Computed values

## chalcopyrite CuGaTe2 (space group I-42d), (110) surface, 8.5 Å film
DFT-PBEsol results
mean nearest-neighbour (NN) spacing: 2.531 Å
film thickness (nucleus to nucleus): 6.992 Å
minimum interatomic distance: 2.474 Å

## GeSi5 (space group P21/m)
DFT (LDA) results
calculated lowest direct bandgap: 0.584 eV

## LaCoC2 (space group Amm2, orthorhombic)
r2SCAN+rVV10 results
calculated E_g: 0.0 eV

## Ti5Ge2Si (space group Fmmm), As substituting for Si, 1 in 4
r2SCAN+SOC results
DOS near E_F (about ±0.4 eV): 0.993 states/eV per atom

## InBiS2, (100) surface slab, about 12 Å thick (on the ordered crystal's own axes), with Te for the outermost S
HISS+SOC results
DOS near E_F (about ±0.2 eV): 0.166 states/eV per atom

## Ti4AlC2S (space group P-6m2)
PET-MAD-S 1.6 (machine-learned potential) results
E_form: -1.1 eV/atom

## orthorhombic NiGe(100) slab (space group Pnma, orthorhombic), 10.6 Å film
DFT-r2SCAN results
work function: 4.7 eV

## Sr2Pd4AuGa3 (space group P-4m2, tetragonal), Zn_Ga center (5-fold site), 16.7% Zn
WC results
DOS near E_F (about ±0.4 eV): 0.445 states/eV per atom

## Y5Bi4Sb (space group Immm, orthorhombic)
DFT-r2SCAN results
DOS near E_F (about ±0.4 eV): 0.126 states/eV per atom

## V5Ru6Zn (space group Cmmm, orthorhombic)
DFT-PBEsol results
remark: without LO-TO splitting
ω_max(Γ): 293 cm-1

## Zr3Zn4Se (space group I4/mcm), In substituting for Zn, 1 in 16
r2SCAN+SOC results
remark: doubtful: it includes the strain energy of another functional's geometry
substitutional energy: 0.3 eV

## Al (space group Immm, orthorhombic)
DFT-HSE06 results
DOS near E_F (about ±0.4 eV): 0.376 states/eV per atom

## NiAs-type TiSe, Cd_Ti center, 1 in 18
r2SCAN+SOC results
substitutional energy: 2.5 eV

## Ca2AgN (space group Cmcm), (001) surface, 4.9 Å film
DFT-r2SCAN results
surface energy: 0.7 J m⁻²

## Fr4OCl2 (space group I4/mmm), (100) surface, 11.6 Å film
DFT-PBEsol results
IP: 2.2 eV

## Ti3TaGe2Si6 (space group C222, orthorhombic), neutral Ta_Ti center (next to 4 Ge and 6 Si), 48-atom cell
BEEF-vdW results
DOS near E_F (about ±0.4 eV): 0.292 states/eV per atom

## Zn6SSe5 (space group Pmm2, orthorhombic), Fe_Zn center (site 3 of 4), 1 in 24
DFT-PBEsol results
net μ_spin per cell: 4 μB
largest local spin magnetic moment μ_spin: 3.179 μB

## W2MoTe6 (space group P-6m2, hexagonal), Nb_Mo center, 1 in 4
DFT-r2SCAN results
remark: doubtful: it includes the strain energy of another functional's geometry
substitutional energy: -0.6 eV

## LaCu4AsP2 (space group P4/nmm, tetragonal), neutral v_As center, 32-atom cell
WC results
DOS near E_F (about ±0.4 eV): 0.220 states/eV per atom

## TaPO5 (space group P4/nmm, tetragonal), neutral v_Ta center, 28-atom cell
DFT-r2SCAN results
net μ_spin per cell: 5 μB

## FeMn2Pd2Ni3 (space group P2/m)
optB86b-vdW results
remark: not the ground state
DOS near E_F (about ±0.4 eV): 0.942 states/eV per atom
spin polarisation in the vicinity of the Fermi level: -44.84 %
largest local spin magnetic moment μ_spin: 3.563 μB

## CrB-type NbB(100) slab, 6.6 Å film
DFT-HSE06 results
DOS near E_F (about ±0.2 eV): 0.513 states/eV per atom

## CrMn2AuN (space group P2), As substituting for Au, 1 in 6
vdW-DF-cx results
DOS near E_F (about ±0.4 eV): 0.873 states/eV per atom
spin polarisation in the vicinity of the Fermi level: -0.10 %
net μ_spin per cell: 1.922 μB
largest local spin magnetic moment μ_spin: 2.957 μB

## RbAgPtF6 (space group P312, trigonal)
DFT-PBEsol results
bulk elastic modulus: 22 GPa

## TlGaF6 (space group R-3, rhombohedral), Ge_Tl center, 1 in 4
MGGAC results
calculated largest gap near E_F: 3.729 eV
calculated electronic gap between occupied and empty levels: 0.000 eV

## M-type GdTaO4 (space group C2/c), Cl substituting for O (4-fold site), 1 in 16
DFT-PBEsol results
substitutional energy: 4.8 eV

## Rb2PuO2Cl4 (space group C2/m, monoclinic)
DFT-HSE06 results
remark: doubtful
calculated largest gap near E_F: 2.829 eV

## Fe3PtNi4 (space group R-3m, rhombohedral)
N12 results
DOS near E_F (about ±0.4 eV): 1.133 states/eV per atom
spin polarisation in the vicinity of the Fermi level: -57.65 %
largest local spin magnetic moment μ_spin: 2.591 μB

## HfS2 (space group R-3m)
HSE06+D3 results
V/N: 23 Å3/atom

## IrPd3Ni4Si8 (space group Cm, monoclinic), neutral Pd_i center, 32-atom cell, from the pure elements
DFT-HSE06 results
remark: doubtful: it includes the strain energy of another functional's geometry
defect formation energy: -0.2 eV

## Ba2MoO4 (space group I4/mmm, tetragonal), neutral v_Mo center, 35-atom cell, from the pure elements
DFT-PBEsol results
defect formation energy: 1.4 eV

## ScAu2Zn2Ga(10-10) slab (space group P-3m1, trigonal), 11.6 Å film
PET-OMAD-S (machine-learned potential) results
surface energy: 1.2 J m⁻²